{"compound": "(10-10) surface of AlN with one NH2 group on each outermost aluminum atom and one hydrogen atom on each outermost nitrogen atom", "system": "reaction N-H* + N-Ti(NH2)3* → (N)2Ti(NH2)2* + NH3 (condensation; following N-H* + TiCl4 → N-TiCl3* + HCl and then N-TiCl3* + NH3 → N-TiCl2(NH2)* + HCl and then N-TiCl2(NH2)* + NH3 → N-TiCl(NH2)2* + HCl and then N-TiCl(NH2)2* + NH3 → N-Ti(NH2)3* + HCl; the grafted Ti is bonded to one NH and one NH2 of the surface), calculated in a cell of 0.93 square nanometers", "method": "HSE06-D3(BJ)//r²SCAN+rVV10", "remark": "not checked against measurements", "reaction energy ΔE with the products at infinite separation [eV]": 0.72, "reaction energy, separated-product limit, at the best site found [eV]": -0.29, "reaction energy to the bound products, pre-desorption [eV]": -0.10, "ΔE_des (gaseous product) [eV]": 0.82}